When MgCd₂F₆ (P3̄1m) is calculated with HSE06+BSE, the binding energy of the lowest direct exciton is 1.204 eV, the energy of the lowest bright exciton is 5.074 eV and the refractive index at 589 nm with excitons is 1.604. When wakefieldite (YVO₄) is calculated with HSE06+BSE, the binding energy of the lowest direct exciton is 1.077 eV, the energy of the lowest bright exciton is 3.971 eV and the refractive index at 589 nm with excitons is 2.113. Experimentally, it has a refractive index of 1.97 (at 800 nm). We ran HSE06+BSE on Ge6SiO8 (F-43m) and found that its binding energy of the lowest direct exciton is 0.569 eV, its reflectance at 589 nm is 14.73 % and its refractive index at 589 nm is 2.245. We ran HSE06+BSE on Ca₂LaTaO₆ (R3̄) ((0001) biaxial strain, ε = +0.8%) (remark: doubtful) and found that its binding energy of the lowest direct exciton is 0.779 eV, its energy of the lowest bright exciton is 4.609 eV and its refractive index at 589 nm with excitons is 2.152. When Rb₂HOCl (P2₁/m) is calculated with HSE06+BSE, the binding energy of the lowest direct exciton is 1.230 eV, the energy of the lowest bright exciton is 4.026 eV and the refractive index at 589 nm with excitons is 1.689. When As₂O₃ (Fdd2) is calculated with HSE06+BSE, the binding energy of the lowest direct exciton is 1.071 eV, the energy of the lowest bright exciton is 4.085 eV and the refractive index at 589 nm with excitons is 2.063. As measured, As2O3 (phase not stated) has a refractive index of 1.755 (at 589 nm, 3-coordinate polymorph). When KRbSiF₂Cl₄ (Cm) is calculated with HSE06+BSE, the binding energy of the lowest direct exciton is 1.675 eV, the energy of the lowest bright exciton is 4.958 eV and the refractive index at 589 nm with excitons is 1.702. When RbZnSbCl6 (P312) is calculated with HSE06+BSE, the binding energy of the lowest direct exciton is 0.979 eV, the energy of the lowest bright exciton is 3.344 eV and the refractive index at 589 nm with excitons is 2.102. We ran HSE06+BSE on h-BN (P6₃/mmc) (sheared by +1.5% between the [112̄0] and [11̄00] axes) and found that its binding energy of the lowest direct exciton is 0.840 eV, its energy of the lowest bright exciton is 5.190 eV and its refractive index at 589 nm with excitons is 2.188. Experiment gives unstrained BN (hBN, P63/mmc) an exciton binding energy of 149 meV (single crystal, optical absorption and cathodoluminescence). Experiment gives unstrained BN (hexagonal (graphite-like), P63/mmc) a refractive index of 1.8 (300 K, infrared). When RbLiWO₄ (I4̄) (uniaxial [001] strain of -2.4%) is calculated with HSE06+BSE, the binding energy of the lowest direct exciton is 2.705 eV, the energy of the lowest bright exciton is 4.022 eV and the refractive index at 589 nm with excitons is 1.699. When anticotunnite Li₂O is calculated with HSE06+BSE, the binding energy of the lowest direct exciton is 0.950 eV, the energy of the lowest bright exciton is 6.572 eV and the refractive index at 589 nm with excitons is 1.808. Experimentally, Li2O (Fm-3m) has a refractive index of 1.644 (at 589.3 nm, 293 K). When CaV2O6 (C2/m) (-0.5% uniaxial strain along [001]) is calculated with HSE06+BSE, the binding energy of the lowest direct exciton is 1.806 eV, the energy of the lowest bright exciton is 2.702 eV and the refractive index at 589 nm with excitons is 2.130.